First-principles data

crystal & space group & theory & remark & heat of formation [eV atom⁻¹] \\
\hline
Bi$_{2}$Zr$_{6}$SbO$_{6}$ & Fmmm & DFT (PBEsol) & doubtful: it relaxed to a cell whose proportions differ from the given one's by over 8% & -2.31 \\